Simulation summary

When Au substituting for Cd in CdNa2Ge2S6 (Cc) (on 1 of 4 sublattice sites) is calculated with DFT-r2SCAN, the cell spin magnetic moment is 1 μB and the largest local spin magnetic moment μ_spin is 0.265 μB.

When a neutral vacancy on the P sublattice (site 3 of 5) in Al6In2P5As3 (P3m1) (cell size N_atoms = 48) is calculated with DFT-r2SCAN (remark: doubtful: the moment doesn't fit the electron count, so bands are partly filled on this k-mesh), the cell spin magnetic moment is 0.877 μB and the largest local spin magnetic moment μ_spin is 0.087 μB.

When vanadium substituting for W in MoWSe2Te2 (P-3m1) (on 1 of 6 sublattice sites) is calculated with DFT-HSE06 (remark: doubtful), the cell spin magnetic moment is 0.500 μB and the largest local spin magnetic moment μ_spin is 0.973 μB.

We ran DFT-PBEsol on Co substituting for W in wolframite-type MgWO4 (P2/c) (12.5% Co) and found that its cell spin magnetic moment is 3 μB and its largest local spin magnetic moment μ_spin is 1.382 μB.

When S substituting for O (next to 2 Cr, 1 Sc and 1 Zn) in CrZnScO4 (Imma) (on 1 of 16 sublattice sites) is calculated with DFT (LDA), the cell spin magnetic moment is 0.000 μB and the largest local spin magnetic moment μ_spin is 2.230 μB.

We ran DFT-r2SCAN on Sr substituting for Rb in alpha-rubidium azide (on 1 of 8 sublattice sites) (remark: doubtful) and found that its cell spin magnetic moment is 0.000 μB and its largest local spin magnetic moment μ_spin is 0.000 μB.

When a neutral vacancy on the Pd sublattice (site 4 of 5) in GaPd14Mn (P4/mmm) (cell size N_atoms = 32) is calculated with v2-sregTM (remark: doubtful), the cell spin magnetic moment is 10.94 μB.

We ran DFT-PBEsol on Mn substituting for Cd in Cd2GeAs4 (Pnma) (1 in 8) (remark: doubtful: the moment doesn't fit the electron count, so bands are partly filled on this k-mesh) and found that its cell spin magnetic moment is 4.889 μB and its largest local spin magnetic moment μ_spin is 4.009 μB.

When Mo substituting for Cu in cubic copper(I) nitride (on 1 of 24 sublattice sites) is calculated with DFT-r2SCAN (remark: doubtful: the moment doesn't fit the electron count, so bands are partly filled on this k-mesh), the cell spin magnetic moment is 1.146 μB and the largest local spin magnetic moment μ_spin is 0.569 μB.

When a neutral vacancy on the Co sublattice (next to 6 Co and 8 Ga) in Ga5Co4Rh (P4/mmm) (cell size N_atoms = 40) is calculated with DFT-r2SCAN (remark: doubtful), the cell spin magnetic moment is 7.182 μB.

When Co substituting for vanadium in VNb4C2N3 (P3m1) (on 1 of 4 sublattice sites) is calculated with AM05 (remark: doubtful), the cell spin magnetic moment is 0.997 μB.

We ran LAK on Al substituting for Ta in cubic KTO (on 1 of 8 sublattice sites) and found that its cell spin magnetic moment is 2 μB and its largest local spin magnetic moment μ_spin is 0.215 μB.